{"compound": "clean (111) surface of copper", "system": "reaction HfCl4 → HfCl3* + Cl* at a full inhibitor layer of 1,2-ethanedithiol (bound by ethanedithiol → C2H5S2* + ½ H2; 6.1 per nm²), less one molecule per cell,, slab cell with a surface area of 1.48 nm²", "method": "r2SCAN+rVV10", "remark": "a surface atom is drawn up, over an unknown barrier; an unconfirmed saddle; the reference layer relaxed to a lower form", "interatomic distance between the reacting hafnium and chlorine atoms at the transition state [Å]": 3.52, "interatomic distance between the reacting chlorine and copper atoms at the transition state [Å]": 2.36}
{"compound": "disordered RuO2/Ru(0001) with 3.8 OH nm⁻², a stand-in for ruthenium's native oxide", "system": "reaction HfCl4 → HfCl3* + Cl* at a full inhibitor layer of 3-hexyne (bound by hexyne → C6H10*; 0.6 per nm²), slab cell with a surface area of 1.57 nm²", "method": "r2SCAN+rVV10", "remark": "one patch of a glass that a learned potential made", "interatomic distance between the reacting hafnium and chlorine atoms at the transition state [Å]": 3.27, "interatomic distance between the reacting hafnium and oxygen atoms at the transition state [Å]": 2.22, "interatomic distance between the reacting chlorine and ruthenium atoms at the transition state [Å]": 2.43}
{"compound": "Ru(0001) with O adatoms occupying 25% of the hcp hollow sites in a (2×2) array", "system": "reaction HfCl4 → HfCl3* + Cl* at a full inhibitor layer of butanethiol (bound by BuSH → C4H9S* + ½ H2; 5.7 per nm²), slab cell with a surface area of 1.76 nm²", "method": "r2SCAN+rVV10", "remark": "the inhibitors move aside, over an unknown barrier", "interatomic distance between the reacting hafnium and chlorine atoms at the transition state [Å]": 3.17, "interatomic distance between the reacting hafnium and oxygen atoms at the transition state [Å]": 2.06, "interatomic distance between the reacting chlorine and ruthenium atoms at the transition state [Å]": 2.44}
{"compound": "clean (110) surface of tungsten", "system": "reaction HfCl4 → HfCl3* + Cl* at a full inhibitor layer of imidazole (bound by imidazole → C3H3N2* + ½ H2; 6.1 per nm²), slab cell with a surface area of 1.48 nm²", "method": "r2SCAN+rVV10", "remark": "the inhibitors move aside, over an unknown barrier", "interatomic distance between the reacting hafnium and chlorine atoms at the transition state [Å]": 3.37, "interatomic distance between the reacting chlorine and tungsten atoms at the transition state [Å]": 2.81}
{"compound": "clean tetragonal W2N(001) with a β-Mo2N-type structure", "system": "reaction HfCl4 → HfCl3* + Cl* at a full inhibitor layer of (dimethylamino)trimethylsilane (bound by SiMe3(NMe2) → SiC5H14N* + ½ H2; 2.0 per nm²), less one molecule per cell,, slab cell with a surface area of 1.46 nm²", "method": "r2SCAN+rVV10", "remark": "its electronic state is in doubt; the slab has a lower form", "interatomic distance between the reacting hafnium and chlorine atoms at the transition state [Å]": 3.07, "interatomic distance between the reacting hafnium and tungsten atoms at the transition state [Å]": 2.95, "interatomic distance between the reacting chlorine and tungsten atoms at the transition state [Å]": 2.83}
{"compound": "bare TaN(100) (cubic, distorted)", "system": "reaction HfCl4 → HfCl3* + Cl* at a full inhibitor layer of aniline (bound by aniline → C6H6N* + ½ H2; 3.9 per nm²), less one molecule per cell,, slab cell with a surface area of 1.54 nm²", "method": "r2SCAN+rVV10", "remark": "its electronic state is in doubt; the ideal slab's distortion is peculiar to this cell", "interatomic distance between the reacting hafnium and chlorine atoms at the transition state [Å]": 3.25, "interatomic distance between the reacting hafnium and tantalum atoms at the transition state [Å]": 3.42, "interatomic distance between the reacting chlorine and tantalum atoms at the transition state [Å]": 2.86}
{"compound": "bare amorphous Al2O3 surface", "system": "reaction HfCl4 → HfCl3* + Cl* at a full inhibitor layer of aniline (bound by aniline → C6H6N* + H*; 2.7 per nm²), slab cell with a surface area of 1.11 nm²", "method": "r2SCAN+rVV10", "remark": "one patch of a glass that a learned potential made", "interatomic distance between the reacting hafnium and chlorine atoms at the transition state [Å]": 3.18, "interatomic distance between the reacting hafnium and oxygen atoms at the transition state [Å]": 2.62, "interatomic distance between the reacting chlorine and aluminum atoms at the transition state [Å]": 2.72}